Simulation summary

- TlInB<sub>2</sub>O<sub>6</sub> in R-3, No. 148, under biaxial strain of -2% in the (11-20) plane: r²SCAN conduction-band effective mass 0.47 m0
- wurtzite cadmium selenide in P6<sub>3</sub>mc, No. 186: PBEsol+D3(BJ) conduction-band effective mass 0.07 m0 [observed: electron mass 0.13 m_e (at Γ)]
- ScSbIn<sub>2</sub>O<sub>6</sub> in R3, No. 146: r²SCAN conduction-band effective mass 0.65 m0
- TeSO<sub>4</sub> in C2/c, No. 15, 4 GPa: rev-vdW-DF2 (remark: doubtful) conduction-band effective mass 1.09 m0
- Lu3CuSiSe7 in P63: GGA-PBEsol conduction-band effective mass 0.35 m0
- ordered Mg<sub>0.25</sub>Zn<sub>0.75</sub>S<sub>0.5</sub>Te<sub>0.25</sub>Se<sub>0.25</sub> in Pm, No. 6: GGA-PBEsol conduction-band effective mass 0.15 m0
- Pb2Zn2Se3Te in C2: vdW-DF-C09 conduction-band effective mass 0.43 m0
- Pd<sub>2</sub>TeSeO<sub>6</sub> in Cm, No. 8, [010] axis strained uniaxially by -1%: rVV10 conduction-band effective mass 1.00 m0
- InAlPAs in P3m1, +3% uniaxial strain along [1-100]: GGA-PBEsol conduction-band effective mass 0.10 m0
- Au<sub>2</sub>ZnO<sub>4</sub> in I4<sub>1</sub>/a, No. 88: GGA-PBEsol conduction-band effective mass 1.33 m0
- ordered Ba<sub>0.5</sub>Sr<sub>0.5</sub>ZrAs<sub>2</sub>O<sub>8</sub> in C2/m, No. 12, +2.4% shear deformation between [010] and [001]: r²SCAN (remark: doubtful: the differences between the cells may be largely numerical noise or rounding) conduction-band effective mass 0.98 m0
- C2N2O6S2 in C2/c, at 1.5 GPa: rVV10 conduction-band effective mass 2.69 m0